First-principles data

We ran r²SCAN+rVV10 on an Im-3m Na (100)/Fm-3m CaO (100) stack and found that its shortest distance across is 2.43 Å and its interface dipole is 1.17 eV. We ran r²SCAN with hybrid band edges on the a-Al0.6Zn0.4O1.3/GaN interface (remark: a learned potential made the glass; this method failed a lab check: barrier for electrons) and found that its electron barrier is 1.34 eV. When a GaGeTe/GaS van der Waals heterostructure is calculated with r²SCAN+rVV10, the binding energy is 12.3 meV/Å², the spacing is 3.79 Å and the interface dipole is 0.00842 eV. When the RuAl (110)–ML WSSe (S side down) interface is calculated with r²SCAN+rVV10 with HSE06 band edges (remark: this method failed a lab check: a barrier's change between two contacts, against spectra), the electron barrier is 0.690 eV and the hole barrier is 1.24 eV. When P-4m2 AlInAs2 (100) [zincblende (110)] with an I4/mcm TlSe (211) overlayer, fit 3 is calculated with r²SCAN+rVV10 with HSE06 band edges, the valence offset (film less substrate) is 0.266 eV and the conduction offset (film less substrate) is -0.610 eV. We ran r²SCAN with hybrid band edges on the a-Al0.5Ga0.5O1.09N0.27/GaN interface (remark: a learned potential made the glass) and found that its hole barrier is 0.495 eV. We ran r²SCAN on orthorhombic Al3Mn in Pnma, no. 62 and found that its energy of formation is -0.1 eV per atom. Experiment gives Al3Mn (phase not stated) a formation enthalpy of -15.3 kcal/mol (298 K). When Fm-3m Cu(100) on Pbcn BiVO4(010) is calculated with r²SCAN+rVV10 (remark: this method failed a lab check: work of separation), the work of separation is 1.07 J/m². We ran r²SCAN+rVV10 with HSE06 band edges on a Mo0.75W0.25S2/PtSeS van der Waals heterostructure (remark: this method failed a lab check: barrier for holes) and found that its hole barrier from the lower sheet into the upper is -0.564 eV. When a Fm-3m NaCl (100)/I4_1/a BaMoO4 (001) stack is calculated with r²SCAN+rVV10, the work of separation is 0.597 J/m², the shortest distance across is 2.30 Å and the interface dipole is -0.281 eV. When PtSi in contact with SiGe (110) is calculated with r²SCAN, the interface energy is 0.861 J/m². We ran r²SCAN+rVV10 with HSE06 band edges on I-42d AgGaS2 (101) with a Fm-3m Ba2MgWO6 (100) overlayer and found that its valence offset (film less substrate) is -0.856 eV and its conduction offset (film less substrate) is 1.16 eV.